Computed values

r2SCAN + a Boltzmann size-effect model predicts that cubic AlLi2Pd (space group F-43m) (J ∥ [110] on (001), single crystal, Fuchs-Sondheimer-type diffuse surfaces with p = 0) (remark: not checked against measurements; its bulk resistivity comes from a calculation that missed its lab check) has a 295 K resistivity of a square nanowire, 5 nm × 5 nm cross-section of 23.8 uOhm cm, a 295 K resistivity of a square nanowire, 10 nm × 10 nm cross-section of 15.4 uOhm cm and a 295 K resistivity of a square nanowire, 20 nm × 20 nm cross-section of 11.2 uOhm cm.